| Compound | Symmetry | Functional | Lowest zone-centre optic mode frequency (negative when imaginary) [cm⁻¹] |
|---|---|---|---|
| Mg₃Zn₂O₅ | #12 | rigid-ion Morse (force field) | 147.4 |